crystal & space group & case & functional & remark & result \\
\hline
rutile SnO2 & P42/mnm & Tc on Sn's site, charge +1, spin 1, about C2h symmetry, nucleus: Sn with 6 O at 2.06 to 2.10 Å, 3.73 Å from the atom with the most spin, mean of 2 alike & PBEsol on HSE06 geometries & the isotropic part lacks core polarization & isotropic ¹¹⁹Sn hyperfine coupling constant A$_{iso}$ -40.7 MHz; axial component b of the tin-119 hyperfine tensor (A∥ = A$_{iso}$ + 2b) -1.98 MHz \\
reaction TiCl4* → TiCl3* + Cl* on Al-terminated γ-TiAl(110) precovered with 8.8 H per nm² & - & 1.37 nm² cell & rev-vdW-DF2 & - & r(Ti···Cl) of the scissile bond in the transition structure 3.44 Å; ν$_{imag}$ of the transition state (magnitude, slab frozen) 59 cm^-1; net charge on the adsorbate at the saddle point (Bader partitioning) -1.87 e; ΔE$_{ZPE}$‡ for the forward reaction -0.02 eV \\